Compound  System  Functional  Distance from the N atom to its nearest neighbour, Se (charge +1) [Å]  Distance from the N atom to its nearest neighbour, Se (charge 0) [Å]  Distance from the N atom to its nearest neighbour, Se (charge -1) [Å]
ZnSe  interstitial N  DD-RSH-CAM  1.72  1.82  1.87